First-principles data

Q: What does transition-state theory on RPBE//r²SCAN+rVV10 give for the reaction In-O-H* + ZnEt2 → In-O-ZnEt* + C2H6 (next cycle's ligand exchange; following O-H* + InMe3 → O-InMe2* + CH4 and then O-InMe2* + H2O → O-InMe(OH)* + CH4 and then O-InMe(OH)* + H2O → O-In(OH)2* + CH4; the grafted In is bonded to one O and one OH of the surface) on α-cristobalite SiO2(101) with 4.9 single silanols per nm² (1.63 nm² cell) (remark: r2SCAN+rVV10 missed its lab check on barriers; the starting surface has a lower form)?
A: The base-10 logarithm of the forward reaction rate (s⁻¹ per vacant site) for the gaseous reactant at 1 Torr and 100 °C is -17.2, the base-10 logarithm of the forward reaction rate (s⁻¹ per vacant site) for the gaseous reactant at 1 Torr and 200 °C is -13.6, the base-10 logarithm of the forward reaction rate (s⁻¹ per vacant site) for the gaseous reactant at 1 Torr and 300 °C is -11.3 and the base-10 logarithm of the forward reaction rate (s⁻¹ per vacant site) for the gaseous reactant at 1 Torr and 400 °C is -9.6.